| Formula | Space group | Case | Functional | Result | experimental value |
|---|---|---|---|---|---|
| AlB2-type HfB2 | - | (10-11)-oriented surface, 10.6 Å thick film | r²SCAN | electron work function 4.3 eV | HfB2 (P6/mmm): work function 3.6 eV (298 K) |
| Mo3ReS7Te | Pm | - | r2SCAN+rVV10 | lattice parameter a 5.574 Å; b 3.228 Å; lattice parameter c 12.72 Å | - |